Br2 In1 O4 Y3 (No. 123), gap: G0W0 by G0W0@r2SCAN → theoretical least direct gap by G0W0, before the exciton 2.75 eV
Mg1 Na1 Se2 Te1 Y1 (No. 160), gap: G0W0 by G0W0@r2SCAN → theoretical least direct gap by G0W0, before the exciton 3.20 eV